First-principles data

## rock-salt PbTe (Fm-3m), (001) surface, 16.1 Å film
PBEsol results
mean nearest-neighbour (NN) spacing: 3.106 Å
slab thickness between the outermost nuclei: 12.85 Å
closest atom–atom distance: 3.043 Å

## Al5Ni (P2/m), (001) facet, 12.9 Å thick
r²SCAN results
remark: doubtful: the cells may differ in a second way, such as a distortion that only some of them made, so their differences needn't come from the stated change
workfunction: 4.10 eV

## YPtCd, (110) film, about 8 Å thick, with Mg for the outermost Cd
optB88-vdW results
density of states N(E) averaged over approximately E_F ± 0.2 eV: 0.619 states/eV per atom

## SiC (Cm), Sb_Si (site 3 of 4), substituted fraction x = 1/16
WC results
remark: doubtful: it includes the strain energy of another functional's geometry
ΔE_sub: 3.96 eV

## ordered In0.5Ga0.5Se (R3m), 2D sheet, 2L
HSE06@PBE results
calculated E_g^dir: 1.726 eV

## MoTiSe4 (Pmma), 2D sheet, 2L
PBE+D3(BJ) results
cleaving energy: 0.58 J/m2

## AlGaNAs (P3m1), (11-20) facet, 7.1 Å thick
PBEsol results
mean nearest-neighbour (NN) spacing: 2.002 Å
slab thickness between the outermost nuclei: 6.644 Å
closest atom–atom distance: 1.811 Å

## Hf5CN4 (R-3m), neutral V_Hf (site 2 of 3), 30 atoms/cell
PBEsol results
mean radial displacement of the defect's first coordination shell (positive outward): 0.071 Å
largest displacement of a host atom: 0.072 Å

## ordered Hf0.5Zr0.5SiSe0.25S0.75 (I4mm)
PBE results
K_0: 77 GPa

## ZnSiSb2 (R3m)
PBE results
length of lattice vector a: 4.336 Å
lattice parameter c: 21.08 Å

## Ba3P4 (Fdd2), (010) surface, 4.6 Å film
PBE results
electron affinity: 1.76 eV

## Ag8S3O (F-43m)
PBE results
atomic volume: 24.7 Å^3/atom

## CuRh2O4 (Fd-3m)
PBEsol results
length of lattice vector a: 8.479 Å
mass per unit volume: 7.265 g/cc
mean nearest-neighbour (NN) spacing: 2.006 Å
Cu–neighbour distance averaged over the 4 closest atoms: 1.996 Å

## CuPt-ordered GaAs0.5Sb0.5, (11-20) facet, 8.3 Å thick
PBEsol results
calculated E_g^dir: 0.917 eV
expt.: bulk GaAs0.5Sb0.5 (alloy, F-43m): band gap = 0.81 eV

## FeCoO2 (P4/mmm), (110) surface, 4.2 Å film
PBEsol results
remark: not the ground state
surface energy: 0.58 J/m2

## WTa, (100) surface slab, ≈8-Å-thick layer
AM05 results
density of states N(E) averaged over approximately E_F ± 0.2 eV: 1.037 states/eV per atom